| crystal | space group | functional | slope of ln(magnetic moment) vs. ln(volume) | K [GPa] |
|---|---|---|---|---|
| CoRu₃Sc₄ | I4/mmm | DFT (r2SCAN) | 2.49 | 131 |
| AuCo₂MnN | P4/mmm | DFT (r2SCAN) | 0.66 | 186 |